Crystal & Space group & Case & Theory & Remark & Result \\
\hline
monoclinic zirconium oxide & P21/c & oxygen-site carbon adjacent to zirconium-site tantalum, charge -1, on the O site with 4 Zr at 2.15 to 2.27 Å, atom: C with 1 Ta at 1.98 Å and 3 Zr at 2.18 to 2.24 Å, part of the defect & HSE06 ΔSCF on r²SCAN geometries & such values missed their lab check & core-level C 1s binding-energy shift (relative to interstitial C at charge +4) -11.88 eV \\
the aqueous oxidation of the Si-Si bond of SiF-Si at a corner of a ten-atom cage cut from silicon and capped with H, as on a (111) face (a cluster model of silicon) by H2O2 with HF & - & 3 further explicit waters, etchant at 1 mol/L, its parts already together, multistep oxidation & ωB97M-V/C-PCM//B3LYP-D4 & this method missed its lab check & Gibbs energy barrier at 25 °C (largest rise from the reactants or any minimum reached first) 99.3 kJ/mol; log10 of the Eyring rate per bond in s⁻¹ (25 °C, 1 mol/L of preassociated etchant) -4.6 \\
clean GaN(10-10) & - & ordered monolayer of the thiol C12H23F3S (R-SH → RS* + H*, R = 12,12,12-trifluorododecyl, H* on a surface anion), 2.43 molecules per nm², 2 per cell & rev-vdW-DF2 & this kind of calculation missed its lab check; such tilts were far too large & mean tilt of the tails from the surface normal 64 degrees \\
(0001) surface of β-Si3N4 with NH2 and NH coverages of 6.0 and 6.0 nm⁻² & - & C atom (in a molecule with no bond to the surface; bonded to 3 H and N; one of 8 alike) of intact adsorbed Zr(NMe2)4, coverage 0.67 per nm² & r²SCAN on r²SCAN+rVV10 geometries & - & Bader charge of C (ground state) 0.40 e; Bader charge of C (with the core hole, counting its charge) -0.75 e; adsorbate's gain of Bader electrons with the core hole (which overstates the charge transfer) 0.06; range of the initial-state C 1s shifts over the like atoms (highest less lowest) 0.50 eV \\
HfO2 with an interfacial layer of SiO2 on Si0.75Ge0.25(001) strained to match silicon & - & O atom (bonded to 2 Si at 1.65 to 1.66 Å with an angle of 144°; 5.8 Å from the defect's centre; 0.1 Å into the Si0.75Ge0.25 from the Si0.75Ge0.25/SiO2 interface at the channel's upper face) at interstitial H (charge 0; spin moment 1 μB; 1.4 Å into the amorphous SiO2 from the Si0.75Ge0.25/SiO2 interface at the channel's upper face) in a stack & r²SCAN ΔSCF on HSE06 geometries & atoms' shifts narrowly missed their lab check; one small model of the interface; the alloy is an ordered stand-in; the mean of any spin-split line & core-level O 1s binding-energy shift (relative to the same atom without the defect) -0.02 eV \\
Mo_Si defect 2.8 Å beneath the Si/Ti-terminated (131) surface of C54 TiSi2 & - & axes a < b < c & rev-vdW-DF2 & - & height of Mo above the clean surface's top atoms -3.00 Å; displacement of Mo from the lattice site 0.28 Å; distance from Mo to the nearest Si 2.59 Å; distance from Mo to the nearest Ti 2.59 Å; Bader charge of Mo -0.19 e; largest displacement of a host atom 0.22 Å \\
adsorbate-free Y2O3(111) (bixbyite) & - & reaction YCl3(CH3CN)2* + 3 H* (on O) → Y vacancy holding 3 H + YCl3(CH3CN)2(g) at a top Y atom (originally bonded to 5 O), 1.94 nm² cell & r²SCAN+rVV10 & not checked against measurements; a state may be metastable & desorption energy of the etch product 6.00 eV \\
the reaction MoO2Cl2* → MoOCl2* + O* on Mo(321) precovered with 5.4 Al per nm² & - & 1.11 nm² cell & harmonic transition-state theory on optB88-vdW//rev-vdW-DF2 & the same calculation in rev-vdW-DF2 missed its lab check on clean surfaces' barriers; may be too fast, as any rise to the separated fragments isn't counted & log10 of the reaction probability per collision from the gas (300 °C) 0.0 \\
corundum (aluminium oxide) & - & aluminum-site technetium, charge +1, spin 3/2, about C3 symmetry, nucleus: Al with 6 O at 1.84 to 1.99 Å, 3.56 Å from the atom with the most spin, mean of 3 alike & DD-PBE0 on HSE06 geometries & - & quadrupole coupling eQVzz/h of ²⁷Al 2.76 MHz; net spin on the atom (in its Voronoi cell) 0.004 electrons \\
H grain-boundary diffusion in the Σ = 11 (113)[1-10] symmetric tilt GB of FCC Ag & - & - & GGA-PBEsol & the same calculation in r2SCAN missed its lab check & migration barrier of the interstitial H (along [1-10]) 0.20 eV; migration barrier of the interstitial H (along [33-2]) 0.25 eV \\
reactant complex of the gas-phase oxidative addition Rh(MeCp) + PH3 → RhH(MeCp)(PH2) & - & triplet & PW6B95-D3(BJ)//ωB97X-D3(BJ) & not checked against measurements & enthalpy at 298 K relative to the separated reactants -147.5 kJ/mol \\
non-crystalline In–Ga–Zn oxide with [In]:[Ga]:[Zn] = 1:4:1 & - & O atom (bonded to 1 In, 1 Ga and 1 Zn at 1.83 to 2.06 Å), defect-free, quenched sample 7 & HSE06 on r²SCAN geometries & such values missed their lab check; a learned potential made the glass & quadrupole coupling C_Q of ¹⁷O 5.16 MHz \\